DFT results

Al-site In near the a-Al$_{2}$O$_{3}$/a-InGaZn$_{4}$O$_{7}$ interface, 2.1 Å into the amorphous Al2O3 from interface 1, at a site bonded to 4 O by TASK (remark: one site in one model; shallow levels aren't counted) => stable charge across the gap of amorphous InGaZn4O7 0.00 e
near-interfacial V_O defect with one H atom added, a-HfO$_{2}$ on a-InGaZn$_{4}$O$_{7}$, 6.7 Å into the amorphous InGaZn4O7 from interface 1 by DFT-HSE06 (remark: one site in one model; shallow levels aren't counted; the passivant doesn't stay bonded at the defect; includes a wider rearrangement of the stack; its depth differs with its charge) => stable charge across the gap of amorphous InGaZn4O7 3 e